First-principles data

- AlBN2 (Pmc21), (010) facet, t_film = 20.1 Å: DFT (PBE) E_vac − E_VBM 5.28 eV
- GeSe, sheet: vdW-DF-cx E_vac − E_VBM 4.70 eV
- InS (P63/mmc), sheet, 1 layer: r2SCAN+D4 E_vac − E_VBM 6.69 eV
- Ge2Sb2Se5 (P-3m1), ultrathin sheet, 2-layer slab: HSE06@PBE E_vac − E_VBM 5.10 eV